r²SCAN ΔSCF on r²SCAN+rVV10 geometries predicts that a surface O atom (bonded to 3 Hf, and to Zr of the adsorbate; 0.6 Å below the adsorbate-free surface's top heavy atom) beside the adsorbed product of the step ZrCp(NMe2)3 → Zr(C5H5)(NMe2)2* + NMe2* on clean m-HfO$_2$(-111) (θ = 0.76 nm⁻²) (remark: its lab check passed, but had no case like this; the product may have lower forms) has an O 1s core-level binding energy (CLBE, from the surface's pre-adsorption vacuum level, aligned to one measured peak) of 535.40 eV, an oxygen 1s core-electron binding energy shift (ΔCEBE) from the same level in the substrate of -0.09 eV, an O 1s BE shift from the substrate line (initial-state part only) of -0.03 eV and an O 1s core-level shift from the substrate line (final-state part only) of -0.06 eV.